Computed values

ordered MgSi0.5Ge0.5O3 [C2/m, no. 12]
functional: DFT (PBEsol)
polycrystalline shear modulus in the Voigt-Reuss-Hill approximation: 95.56 GPa
polycrystalline Young's modulus (Hill): 246.3 GPa
VRH Poisson's ratio: 0.289
longitudinal acoustic velocity (polycrystalline average): 8.273 km/s
isotropic aggregate VS: 4.509 km/s
θD from the mean sound velocity: 729.0 K